Simulation summary

| crystal | space group | case | lab value | method | a [Å] | lattice parameter c [Å] | ρ_calc [g/cm3] | mean nearest-neighbor separation [Å] | minimum distance from Nb to its nearest neighbors [Å] | longest Nb–neighbour distance in the first coordination sphere [Å] |
|---|---|---|---|---|---|---|---|---|---|---|
| lanthanum niobate | I41/a | (001) plane strained biaxially by +1.5% | unstrained LaNbO4 (monoclinic, C2/c): density = 5.906 g/cm³ (powder, X-ray density, XRD unit cell) | PBE | 5.514 | 11.59 | 5.578 | 1.986 | 1.879 | 1.879 |